Computed values

Si2As2O in Cmc21
functional: DFT (PBE)
lowest optical phonon at the zone centre (negative if imaginary): 72.45 cm⁻¹